We ran LDA on RhNiCu (space group I4mm) and found that its electronic DOS in a window of about ±0.2 eV centered on the Fermi energy is 1.634 states/eV per atom, its average band velocity magnitude at EF is 2.237 10⁵ m/s, its spin polarization P close to the Fermi level is -16.60 % and its largest atomic spin magnetic moment is 0.397 μB. We ran revPBE on RuRh (space group P3m1) (at the lattice parameters of RuCo) and found that its electronic DOS in a window of about ±0.2 eV centered on the Fermi energy is 0.880 states/eV per atom. When TiSi (space group Cmmm) is calculated with LAK, the electronic DOS in a window of about ±0.2 eV centered on the Fermi energy is 0.532 states/eV per atom. We ran PW91 on WO₂Te (space group P4/mmm) and found that its electronic DOS in a window of about ±0.2 eV centered on the Fermi energy is 0.139 states/eV per atom. We ran PBEsol on MnCo (space group Pm-3m) ((111) plane strained biaxially by +3%, remaining dimensions unchanged) and found that its electronic DOS in a window of about ±0.2 eV centered on the Fermi energy is 0.923 states/eV per atom, its average band velocity magnitude at EF is 2.922 10⁵ m/s, its spin polarization P close to the Fermi level is 82.06 %, its largest atomic spin magnetic moment is 2.832 μB, its strain energy Es is 30.17 meV/atom and its average in-plane stress (tensile positive) is 13.73 GPa. We ran PBE+D3(BJ) on RbC8 (space group P6/mmm) (-1.5% biaxial strain in the (0001) plane) (remark: doubtful) and found that its electronic DOS in a window of about ±0.2 eV centered on the Fermi energy is 0.215 states/eV per atom. We ran PBEsol on Tl₂SbBi (space group P4/mmm) (uniaxial strain ε = +1% along [001]) and found that its electronic DOS in a window of about ±0.2 eV centered on the Fermi energy is 0.509 states/eV per atom, its average band velocity magnitude at EF is 6.457 10⁵ m/s, its strain energy Es is 0.470 meV/atom and its uniaxial stress (tension positive) is 0.324 GPa. We ran r2SCAN on HgMnSi (space group F-43m) (at the lattice parameters of AuMnSi) and found that its electronic DOS in a window of about ±0.2 eV centered on the Fermi energy is 0.309 states/eV per atom, its average band velocity magnitude at EF is 6.746 10⁵ m/s, its spin polarization P close to the Fermi level is -18.48 % and its largest atomic spin magnetic moment is 4.186 μB.